PW91 gives PdPtSi2 (Pmn2_1) (under biaxial strain of +3% in the (001) plane) a density of states within about 0.2 eV of the Fermi level of 0.242 states/eV per atom.
WC gives Ni2Ag3Al3 (P4mm) a density of states within about 0.2 eV of the Fermi level of 0.374 states/eV per atom.
SCAN gives IrCoAl2 (Fm-3m) a density of states within about 0.2 eV of the Fermi level of 0.370 states/eV per atom and a mean Fermi velocity of 3.379 10⁵ m/s.
r2SCAN gives NbMoCN (R3m) (under biaxial strain of -2% in the (0001) plane) a density of states within about 0.2 eV of the Fermi level of 0.339 states/eV per atom and a mean Fermi velocity of 5.778 10⁵ m/s.
LDA gives ReVS4 (P-6m2) a density of states within about 0.2 eV of the Fermi level of 0.820 states/eV per atom.
PBE+D3 gives CaBi3 (Pm-3m) (remark: doubtful) a density of states within about 0.2 eV of the Fermi level of 0.457 states/eV per atom and a mean Fermi velocity of 9.782 10⁵ m/s.
PBEsol gives LaMnPS (P4/nmm) a density of states within about 0.2 eV of the Fermi level of 0.525 states/eV per atom, a spin polarisation near the Fermi level of -2.10 % and a largest spin moment on one atom of 1.609 μB.
PBEsol predicts that Li2CrSe2 (P-4m2) has a density of states within about 0.2 eV of the Fermi level of 0.412 states/eV per atom, a spin polarisation near the Fermi level of 100 % and a largest spin moment on one atom of 3.530 μB.
WC predicts that SiGe (P63/mmc) has a density of states within about 0.2 eV of the Fermi level of 0.364 states/eV per atom.
PBEsol gives ordered Si0.5Ge0.125Sn0.375 (R3m) (under biaxial strain of -0.8% in the (0001) plane) a density of states within about 0.2 eV of the Fermi level of 0.191 states/eV per atom, an energy relative to the unstrained cell of 1.495 meV/atom and a mean in-plane stress, positive in tension of -1.058 GPa.
LDA predicts that Na3Bi2 (C2/c) (uniaxial strain ε = -1.2% along [100]) (remark: doubtful) has a density of states within about 0.2 eV of the Fermi level of 0.273 states/eV per atom.
vdW-DF-cx predicts that Ag5CdSn2 (Pmm2) (uniaxial strain ε = +1% along [100]) has a density of states within about 0.2 eV of the Fermi level of 0.261 states/eV per atom, an energy relative to the unstrained cell of 0.616 meV/atom and a uniaxial stress, positive in tension of 0.710 GPa.
PBEsol gives RuCuAl (Fmmm) (+1.6% uniaxial strain along [001]) a density of states within about 0.2 eV of the Fermi level of 0.633 states/eV per atom, an energy relative to the unstrained cell of 1.588 meV/atom and a uniaxial stress, positive in tension of 2.191 GPa.
rev-vdW-DF2 predicts that ThZn2 (P6/mmm) (+1.2% shear, axes [1-100] and [11-20]) has a density of states within about 0.2 eV of the Fermi level of 1.110 states/eV per atom.
PBE gives Sr2AgAuSb2 (P-6m2) (remark: doubtful) a density of states within about 0.2 eV of the Fermi level of 0.041 states/eV per atom.
r2SCAN predicts that WAl3N2 (Imm2) has a density of states within about 0.2 eV of the Fermi level of 0.395 states/eV per atom.
optB88-vdW gives B1 scandium nitride (uniaxial strain ε = +1.5% along [001]) a density of states within about 0.2 eV of the Fermi level of 0.018 states/eV per atom, an energy relative to the unstrained cell of 2.588 meV/atom and a uniaxial stress, positive in tension of 4.734 GPa.
PBEsol predicts that In2PBi (R3m) (uniaxial [11-20] strain of -2.4%, laterally clamped) has a density of states within about 0.2 eV of the Fermi level of 0.167 states/eV per atom, a mean Fermi velocity of 4.125 10⁵ m/s, an energy relative to the unstrained cell of 3.895 meV/atom and a uniaxial stress, positive in tension of -1.685 GPa.
PBEsol gives ScCu2 (I4/mmm) a density of states within about 0.2 eV of the Fermi level of 0.389 states/eV per atom and a mean Fermi velocity of 5.001 10⁵ m/s.
vdW-DF-C09 predicts that NbVC (P3m1) has a density of states within about 0.2 eV of the Fermi level of 0.569 states/eV per atom and a mean Fermi velocity of 2.442 10⁵ m/s.
PBE predicts that Cr2Si (P-3m1) (remark: doubtful) has a density of states within about 0.2 eV of the Fermi level of 0.745 states/eV per atom, a spin polarisation near the Fermi level of -36.80 % and a largest spin moment on one atom of 1.568 μB.
r2SCAN gives bcc silver (remark: doubtful) a density of states within about 0.2 eV of the Fermi level of 0.273 states/eV per atom.
vdW-DF-cx predicts that Ru3Ir (P-3m1) (under biaxial strain of -2% in the (11-20) plane) has a density of states within about 0.2 eV of the Fermi level of 0.803 states/eV per atom.
PBE predicts that WAg (Cmmm) (remark: doubtful) has a density of states within about 0.2 eV of the Fermi level of 0.632 states/eV per atom and a mean Fermi velocity of 5.791 10⁵ m/s.